| compound | space group | functional | result |
|---|---|---|---|
| Pd2GaAl4 | R-3m | r2SCAN | average Bader charge of Pd -3.03 e; average Bader charge of Ga -0.39 e; average Bader charge of Al 1.61 e |
| Bi2PtY6 | P-62m, hexagonal | r²SCAN+rVV10 | average Bader charge of Y 1.29 e; average Bader charge of Pt -3.46 e; average Bader charge of Bi -2.15 e |
| Ga4YZr | Immm, orthorhombic | r2SCAN | average Bader charge of Y 1.60 e; average Bader charge of Zr 1.44 e; average Bader charge of Ga -0.76 e |
| AgMg6Pd3 | P21/m, monoclinic | r2SCAN | average Bader charge of Mg 1.50 e; average Bader charge of Pd -2.35 e; average Bader charge of Ag -1.97 e |